Simulation summary

Task: estimate the r2SCAN result for BaZrO3 in Pm-3m (cubic perovskite structure).
Answer: Bader charge of Ba on the site beside 12 O 1.58 e, Bader charge of O on the site beside 2 Zr -1.41 e and Bader charge of Zr on the site beside 6 O 2.64 e